Computed values

According to PBEsol+DMFT, YNi2Si2 (space group I4/mmm) has a long-time d-shell moment in the paramagnet (maximum over sites) of 0.079 Bohr magnetons, a highest instantaneous on-site magnetic moment of the d electrons of 0.985 Bohr magnetons and a quasi-particle mass in units of the bare band mass of 1.175. According to PBEsol+DMFT, Rh2AuZn3 (space group Cmmm) has a long-time d-shell moment in the paramagnet (maximum over sites) of 0.033 Bohr magnetons, a highest instantaneous on-site magnetic moment of the d electrons of 1.039 Bohr magnetons and a quasi-particle mass in units of the bare band mass of 1.085. According to PBEsol+DMFT, Hf3VC2N2 (space group P4mm) has a long-time d-shell moment in the paramagnet (maximum over sites) of 1.991 Bohr magnetons and a highest instantaneous on-site magnetic moment of the d electrons of 2.409 Bohr magnetons. According to PBEsol+DMFT, BaCo2F6 (space group P-31m) has a long-time d-shell moment in the paramagnet (maximum over sites) of 2.931 Bohr magnetons and a highest instantaneous on-site magnetic moment of the d electrons of 2.942 Bohr magnetons.